Simulation summary

* K2MoO2S2 in C2/c, neutral missing O atom, 28-atom supercell: DD-RSH-CAM theoretical largest energy gap near the Fermi level 2.925 eV, theoretical HOMO-LUMO energy gap ΔEHL 2.925 eV
* Co5Nb4Sb5 in I-4, Ti atom occupying a Nb lattice site, 1 out of 8: HSE06 hybrid DFT (remark: doubtful) total spin moment per cell 0.000 μ_B, maximum local spin moment 0.002 μ_B
* Co2Fe6NiPd3 in P4mm, Cu atom occupying a Co lattice site (site 2 of 2), doped with 25% copper: MS0 electronic DOS in a window of about ±0.4 eV centered on the Fermi energy 0.613 states/eV per atom, spin polarisation of the electronic states near the Fermi level -50.82 %, total spin moment per cell 43.88 μ_B, maximum local spin moment 3.082 μ_B
* Br6Li2RbSb in R-3, Cd atom occupying a Sb lattice site, 1 out of 4: vdW-DF3-opt2 theoretical largest energy gap near the Fermi level 3.025 eV, theoretical HOMO-LUMO energy gap ΔEHL 0.000 eV
* GaIn6Sb7 in P1: HSE06 hybrid DFT theoretical largest energy gap near the Fermi level 0.387 eV, theoretical HOMO-LUMO energy gap ΔEHL 0.387 eV
* HfZr2Se2Te4 in P1, I substituting for Te (site 1 of 4), 1 in 16: MGGAC electronic DOS in a window of about ±0.4 eV centered on the Fermi energy 0.268 states/eV per atom
* Ni2H in P-3m1, neutral C interstitial, 27-atom cell: OFR2 electronic DOS in a window of about ±0.4 eV centered on the Fermi energy 1.048 states/eV per atom, total spin moment per cell 0.002 μ_B, maximum local spin moment 0.001 μ_B
* Co4FeNi12Pt in P-1: HSE06 hybrid DFT (remark: doubtful: it includes the strain energy of another functional's geometry) E_mix (ref. Co2FeNi6 and Co2PtNi6, both C2/m) -1.436 meV per atom
* Ge2Ni3PtSi2 in P4mm: r2SCAN meta-GGA average volume per atom 13 Å³ per atom
* LaO6RuScTi in R3: r2SCAN+rVV10 (remark: doubtful: it includes the strain energy of another functional's geometry) E_f -3.0 eV atom⁻¹
* AlAs5BGa3 in Imm2, Be atom occupying an Al lattice site, 1 out of 5: r2SCAN meta-GGA theoretical largest energy gap near the Fermi level 0.863 eV, theoretical HOMO-LUMO energy gap ΔEHL 0.000 eV
* Cd5PbS3Se3 in Cm, neutral missing S atom (next to 4 Cd), 36-atom supercell: DD-r2SCANH theoretical largest energy gap near the Fermi level 2.423 eV, theoretical HOMO-LUMO energy gap ΔEHL 2.423 eV
* Ag2CdS2Se2Sn in Fmm2, Zn atom occupying an Ag lattice site, doped with 25% zinc: r2SCAN meta-GGA lattice parameter a 8.379 Å, lattice parameter b 8.447 Å, unit-cell edge length c 11.78 Å, average nearest-neighbor distance at the 4-coordinate dopant site 2.428 Å, change in average atomic volume -0.634 %
* Au5Ag in Amm2, neutral Ag vacancy, 36-atom cell: DFT (PBEsol) electronic DOS in a window of about ±0.4 eV centered on the Fermi energy 0.315 states/eV per atom
* BaO8TiV2 in C2/m, N atom occupying an O lattice site (site 1 of 3), 1 out of 32: r2SCAN meta-GGA total spin moment per cell 1 μ_B, maximum local spin moment 0.620 μ_B
* Ga2OY4 in I4/mmm, neutral missing Ga atom, 35-atom supercell: r2SCAN meta-GGA electronic DOS in a window of about ±0.4 eV centered on the Fermi energy 0.488 states/eV per atom